bixbyite In$_2$O$_3$, Co atom occupying an In lattice site, charge 0, spin 2, on the In site with 6 O at a mean 2.18 Å, about S6 symmetry, nucleus: Co with 6 O at 2.06 to 2.08 Å, part of the defect and with the most spin / DD-PBE0 on HSE06 geometries / net spin within the atom's Voronoi cell 3.220 electrons
the gas-phase reaction MoOF4 + HOSiH2OSiH2OH → MoO(OSiH2OSiH2OH)F3 + HF, second reactant: a molecular model of a pair of neighbouring silanols; surface modeled: silica / transition-state theory with Eckart tunneling on ωB97M-V//ωB97X-D3(BJ) (remark: not checked against measurements; a proton relay through the neighboring OH wasn't searched, and can be far lower) / base-10 logarithm of the limiting high-pressure rate constant k$_∞$ in cm³ molecule⁻¹ s⁻¹ at 100 °C -16.4 / base-10 logarithm of the limiting high-pressure rate constant k$_∞$ in cm³ molecule⁻¹ s⁻¹ at 200 °C -16.3 / base-10 logarithm of the limiting high-pressure rate constant k$_∞$ in cm³ molecule⁻¹ s⁻¹ at 300 °C -16.2 / base-10 logarithm of the limiting high-pressure rate constant k$_∞$ in cm³ molecule⁻¹ s⁻¹ at 400 °C -16.1
Al(C$_2$H$_5$)$_2$I* fragmentation step giving Al(C$_2$H$_5$)I* + C$_2$H$_5$* on an Al$_3$Sc(111) slab with an Al/Sc mixed termination / rev-vdW-DF2 (remark: this method missed its lab check) / apparent activation barrier, referenced to the gas-phase reactant -1.31 eV
free sheet of graphene, one impact of a neutral 35 eV Ar atom, normal incidence, impact parameters 1.10 and 1.11 Å to two top-layer C atoms, slab at 0 K, depth measured from the topmost host atom, positive inward / r2SCAN molecular dynamics (remark: one trajectory, not a mean) / projectile kinetic energy E$_k$ at time 62.1 fs 1.29 eV / projectile kinetic energy E$_k$ at time 86.9 fs 1.47 eV / projectile kinetic energy E$_k$ at time 110.3 fs 1.55 eV
underdense amorphous InGaZnO$_4$ of density 4.75 g/cm³, O atom (bonded to 1 In and 2 Ga; 3.32 Å from the defect) at an O vacancy (charge +2; the missing O was bonded to 3 In and 1 Ga; nearest metals In at 2.4 Å, In at 2.6 Å, Ga at 2.7 Å, In at 3.0 Å and Zn at 3.6 Å) / HSE06 on r2SCAN geometries (remark: such values missed their lab check; a learned potential made the glass; the structure isn't a minimum in HSE06; includes a lasting rearrangement of the glass) / electric quadrupole coupling constant C_Q of the O-17 nucleus 3.74 MHz
reaction RuCl2(CO)3(g) + SiH4(g) → Ru(SiH3)Cl(CO)3(g) + HCl(g) / ωB97M-V//ωB97X-D3(BJ) (remark: not checked against measurements) / activation enthalpy at 298 K relative to the separated reactants on the singlet surface -1.5 kJ mol⁻¹
amorphous oxide with a metal composition of In:Ga:Zn = 1:2:1, Ga atom (bonded to 4 O; 3.68 Å from the defect) at interstitial H (charge +1; as a hydroxyl; nearest metals Zn at 2.4 Å, Zn at 2.5 Å, Zn at 2.7 Å, Ga at 3.1 Å and Ga at 3.1 Å) / LAK on r2SCAN geometries (remark: such values missed their lab check; a learned potential made the glass) / nuclear quadrupole coupling constant C_Q of ⁷¹Ga 9.2 MHz
a-SiO$_2$ with an OH site density of 4.1 sites/nm², reaction O-[C3H9Si]* + MoO2Cl2 → O-MoO2Cl* + [C3H9Si]Cl at a full inhibitor layer of hexamethyldisilazane (bound by SiMe3(NHSiMe3) + H* → SiC3H9* + SiC3H11N; 2.8 per nm²), less one molecule per cell,, 1.45 nm² supercell, gas pressure 10 Pa / transition-state theory on HSE06-D3(BJ)//r2SCAN+rVV10 (remark: not checked against measurements; one patch of a glass that a learned potential made; the slab has a lower form; with estimated vibrations) / log10 of the net rate per site in s⁻¹ at 250 °C, ignoring competing reactions -9.8 / log10 of the net rate per site in s⁻¹ at 400 °C, ignoring competing reactions -7.7 / log10 of the net rate per site in s⁻¹ at 550 °C, ignoring competing reactions -6.3
a free-standing (101) film of 6 cation layers cut from polar orthorhombic (Pca21) HfO2, polar axis c, bare / r2SCAN+rVV10 (remark: not checked against measurements; it may have no barrier to the lower form; only metastable; the k-mesh can miss a band edge) / ionization potential E$_{vac}$ − E$_{VBM}$ at the positively polarized surface 4.45 eV / ionization energy of the negative polar surface 6.53 eV / E$_{vac}$ − E$_{CBM}$ at the positive polar face 1.61 eV / electron affinity (EA) on the face with negative polarisation charge 3.70 eV / calculated band gap (counting any surface states) 2.83 eV
zinc-blende Si$_{0.5}$Ge$_{0.5}$, Si monovacancy neighboring a B atom occupying a Ge lattice site, ordered-alloy cell, N↑ − N↓ equivalent to 1 μB with defect charge 0 and 2 μB with defect charge -1 / HSE06 (remark: the spin is unsure; from an extrapolated curve; such barriers missed their lab check, and real ones can be far lower) / classical electron capture barrier at charge 0 from the configuration coordinate diagram 0.44 eV
Si$_{44}$N$_{62}$H$_{26}$ supercell representing amorphous SiN:H with 20 at% H, reaction Si-H + H2S → Si-SH + H2 of one molecule with one Si-H bond, for one typical Si–H bond of length 1.48 Å, with Si bound to 1 H and 3 N and the departing H bound to 1 Si / PBE0-D3(BJ) on r2SCAN+rVV10 geometries (remark: the glass is a bond-switching model) / calculated band gap E$_g$ at Γ of the pristine host (no molecule present) 6.19 eV / calculated Γ-point band gap of the supercell in the pre-reaction complex 6.09 eV / calculated zone-centre energy gap of the cell at the reaction's saddle point 5.84 eV / calculated Γ-point band gap of the product supercell 6.10 eV
AlCl3 on bare beta-Ga2O3(010), non-dissociative adsorption, θ = 0.73 nm⁻² / ωB97M-V//r2SCAN+rVV10 (remark: not checked against measurements; counts from the monomer, though the vapour can be largely dimers; the surface is metastable, as it has a lower form; at best metastable, as a reacted form is lower in r2SCAN+rVV10) / adsorption energy (negative if bound) -3.70 eV